CO₂ adsorbed on Ir(111)-(2×2)-O with 0.25 ML O in fcc hollows (molecularly adsorbed at 0.98 per nm²) was studied in r2SCAN+rVV10, where its shortest interfacial O-Ir bond, adsorbate O to substrate Ir equals 2.65 angstrom and its largest change in C-O bond length on adsorption equals 0.009 angstrom.